compound & case & functional & remark & result \\
\hline
AlN(0001) surface, elsewhere covered by H & reaction SiH2Cl2(g) + NH2* → NH(SiH2Cl)* + HCl(g) (exchange with a surface group; the molecule's Si atom gives one of its own H atoms to the leaving group, and takes the surface's) at a surface Al atom, H on three top atoms in four, a neighbouring Al bears H, 1.00 nm² cell & rev-vdW-DF2//r2SCAN+rVV10 & not checked against measurements; the surface rearranged as it relaxed & reaction energy (from the separated reactants to the separated products) -0.06 eV \\
CHCCHCHCCH(ads) → CHCCHCHCC(ads) + H(ads) on the Rh(100) surface & - & optB88-vdW//rev-vdW-DF2 & not checked against measurements & reaction energy (each species adsorbed separately) 0.14 eV \\
formation of adsorbed 1,3-cyclohexadiene and O* from cyclo[CH(O)CHCH$_{2}$CH$_{2}$CHCH]* on Ir(100) & chd: 1,3-cyclohexadiene & rev-vdW-DF2 & not checked against measurements & reaction energy (each species adsorbed separately) -0.45 eV \\
the reaction Ru(CH3C(CH2)CC(CH2)CH3)(dmpd)* → Ru(dmpd)* + CH3C(CH2)CC(CH2)CH3* on Ru(10-11) & dmpd: 2,4-dimethylpentadienyl & rev-vdW-DF2 & this method puts whole depositions too far uphill; close to its periodic image, so may depend on the cell's size & reaction energy (each species adsorbed separately) -0.66 eV \\